[r2SCAN] amorphous InGaZnO4, O atom (bonded to 1 In, 1 Ga and 1 Zn; to 1 In, 2 Ga and 1 Zn without the defect; 3.22 Å from the defect) at interstitial H (charge -1; as a hydroxyl; nearest metals Zn at 2.2 Å, Zn at 2.3 Å, Ga at 2.4 Å, In at 2.7 Å and In at 3.0 Å) (remark: not checked against measurements; a learned potential made the glass; it may ionize in a larger cell; metals trap two of the electrons, and in HSE06 such forms are almost never as stable as charge +1; includes a lasting rearrangement of the glass; without the cell's charged background, about 0.2 eV higher per unit of positive charge; with the core hole its sign may differ): initial-state ΔBE(O 1s) vs. the O mean in the defect-free film = -0.40 eV, initial-state oxygen 1s core-electron binding energy minus that of the same atom without the defect = -0.15 eV